Simulation summary

Task: estimate the DFT (r2SCAN) result for BaTa2O6 (Cmcm).
Answer: magnetic moment per atom 0.0 Bohr magnetons per atom

Task: estimate the DFT (r2SCAN) result for SrRh₄P₃ (P4/mmm, No. 123).
Answer: magnetic moment per atom 0.0 Bohr magnetons per atom

Q: What does r2SCANh give for RaTiO3 (Pma2)?
A: The magnetic moment per atom is 0.0 Bohr magnetons per atom.

Q: What does DFT (r2SCAN) give for CrN2 (P63/mmc)?
A: The magnetic moment per atom is 0.0 Bohr magnetons per atom.